Calculated properties

Q: What does HISS give for a substitutional Al at a Si dangling-bond site with two C and one N back bonds near the nitrided SiO2/4H-SiC(11-20) interface (0.7 Å deep in the 4H-SiC, measured from interface 2) (remark: one site in one model; shallow levels aren't counted)?
A: The q(EF = E_VBM), 4H-SiC is 0.00 e and the defect charge state with the Fermi level at the conduction band edge of 4H-SiC is -1 e.